| Compound | Space group | Theory | Shear modulus [GPa] | Modulus of elasticity [GPa] |
|---|---|---|---|---|
| Nb3Co | Pm-3n, no. 223 | DFT (r2SCAN) | 82 | 216 |
| NiNb3Se6 | P6322, no. 182 | DFT (r2SCAN) | 54 | 130 |
| Zr15VO32 | P1, no. 1 | r2SCAN+U | 87 | 228 |
| HfZnAl2 | P4/mmm, no. 123 | DFT (r2SCAN) | 86 | 208 |